DFT results

compound; space group; system; method; remark; result
Na3VTe4; P-43m; on the lattice of Ag3VTe4; r2SCAN; -; directional harmonic mean hole mass ⟨1/mh*⟩⁻¹ 1.172 m_0
P4SeO7; P-1; at 8 GPa; r²SCAN+D3(BJ); doubtful; directional harmonic mean hole mass ⟨1/mh*⟩⁻¹ 1.561 m_0
BeHgCdS3; Imm2; -; PBEsol; -; "directional harmonic mean hole mass ⟨1/mh*⟩⁻¹ 0.288 m_0; median energy of optical excitations 5.240 eV"
SiSn; P3m1; -0.75% biaxial strain in the (0001) plane; PBEsol; -; "directional harmonic mean hole mass ⟨1/mh*⟩⁻¹ 0.107 m_0; ΔE vs. the undeformed cell 1.415 meV/atom; mean in-plane stress (negative in compression) -1.119 GPa"
C8H5ClAs4; P-1; -; LDA; doubtful; directional harmonic mean hole mass ⟨1/mh*⟩⁻¹ 1.947 m_0
LaTeF; P4/nmm; -; PBEsol; -; directional harmonic mean hole mass ⟨1/mh*⟩⁻¹ 0.379 m_0
PbGe2Cl6; C2/m, no. 12; -2% uniaxial strain along [100]; rev-vdW-DF2; -; directional harmonic mean hole mass ⟨1/mh*⟩⁻¹ 2.930 m_0
C7H8Te; P21; on the lattice of C7H8Se; r²SCAN+D3(BJ); -; directional harmonic mean hole mass ⟨1/mh*⟩⁻¹ 2.049 m_0
Ba3Ti2O7; Imm2, no. 44; -; r²SCAN-L; doubtful; directional harmonic mean hole mass ⟨1/mh*⟩⁻¹ 6.499 m_0
RbLiWO4; P6_3, no. 173; -; AM05; doubtful; directional harmonic mean hole mass ⟨1/mh*⟩⁻¹ 4.870 m_0
C20H14S2; P2_1/c, no. 14; at 3 GPa; r²SCAN+D3(BJ); -; directional harmonic mean hole mass ⟨1/mh*⟩⁻¹ 1.440 m_0
C14H12F12I2N2; P-1; at 6 GPa; r²SCAN+D3(BJ); doubtful; directional harmonic mean hole mass ⟨1/mh*⟩⁻¹ 3.025 m_0
Cl (chlorine); I-43m, no. 217; -; LDA; -; directional harmonic mean hole mass ⟨1/mh*⟩⁻¹ 1.305 m_0
MgZn5S3Te3; P3m1; +1.5% uniaxial strain along [11-20], other dimensions held; LDA; doubtful: the gap is so narrow that the bands may be inverted; directional harmonic mean hole mass ⟨1/mh*⟩⁻¹ 0.222 m_0
WO3 (tungsten trioxide); P-42_1m, no. 113; -; mBJ; doubtful; directional harmonic mean hole mass ⟨1/mh*⟩⁻¹ 1.690 m_0
C23H6F10O2S2; P-1, no. 2; at 1 GPa; rVV10; doubtful; directional harmonic mean hole mass ⟨1/mh*⟩⁻¹ 2.424 m_0
Y3GaO6; Cmc2_1, no. 36; at 10 GPa; r2SCAN; doubtful; directional harmonic mean hole mass ⟨1/mh*⟩⁻¹ 1.849 m_0
K2TaNbO6; Cm; -1% uniaxial strain along [001]; r²SCAN+D3(BJ)-ATM; doubtful; directional harmonic mean hole mass ⟨1/mh*⟩⁻¹ 1.548 m_0
GdI3; -; sheet; HSE06; -; "directional harmonic mean hole mass ⟨1/mh*⟩⁻¹ 0.641 m_0; maximum local spin moment 7.040 Bohr magnetons"
C2N2Te3; Pnma, no. 62; -; r²SCAN+rVV10; doubtful; directional harmonic mean hole mass ⟨1/mh*⟩⁻¹ 0.805 m_0
AgGaCl3Br; P1; -; PBEsol; doubtful; directional harmonic mean hole mass ⟨1/mh*⟩⁻¹ 2.970 m_0
C4H7I2NSe2; Cc, no. 9; -; PBEsol; doubtful; directional harmonic mean hole mass ⟨1/mh*⟩⁻¹ 4.042 m_0
La4PtO8; Cmmm, no. 65; at 1.5 GPa; PBEsol; doubtful; directional harmonic mean hole mass ⟨1/mh*⟩⁻¹ 6.633 m_0
NaCu2InTiSe4; P-42m, no. 111; on the lattice of Cu2AgInTiSe4; AK13; -; directional harmonic mean hole mass ⟨1/mh*⟩⁻¹ 1.249 m_0
LuTaN2O; P4mm, no. 99; at 10 GPa; r2SCAN; -; "directional harmonic mean hole mass ⟨1/mh*⟩⁻¹ 0.473 m_0; G_VRH 49.86 GPa; Hill-averaged Young's modulus 137.4 GPa; elastic modulus C11 337.3 GPa; elastic modulus C12 148.8 GPa"
LiBiO2; P2_1/m, no. 11; -; EV93; doubtful; directional harmonic mean hole mass ⟨1/mh*⟩⁻¹ 1.522 m_0
C2N2O; Pbca; -; N12; -; directional harmonic mean hole mass ⟨1/mh*⟩⁻¹ 2.565 m_0
C6H14N2Te10; P-1, no. 2; -2.4% uniaxial strain along [100], other dimensions held; rVV10; -; "directional harmonic mean hole mass ⟨1/mh*⟩⁻¹ 0.729 m_0; ΔE vs. the undeformed cell 0.983 meV/atom; uniaxial stress (+ tensile, − compressive) -0.722 GPa"
C12H30I4N2; C2/m, no. 12; at 1.5 GPa; HISS+SOC; doubtful; directional harmonic mean hole mass ⟨1/mh*⟩⁻¹ 1.661 m_0
C24H56BiI9N4; P-1; -; HLE16; doubtful: the cell may not be fully relaxed; directional harmonic mean hole mass ⟨1/mh*⟩⁻¹ 4.585 m_0
BaSrSbCl; R3m, no. 160; -; r2SCAN; -; "directional harmonic mean hole mass ⟨1/mh*⟩⁻¹ 0.657 m_0; G_VRH 10.69 GPa; Hill-averaged Young's modulus 27.79 GPa; elastic modulus C11 44.28 GPa; elastic modulus C12 21.05 GPa"
GeH3Cl; Cmc21; -; r²SCAN+D3(BJ); doubtful; directional harmonic mean hole mass ⟨1/mh*⟩⁻¹ 1.380 m_0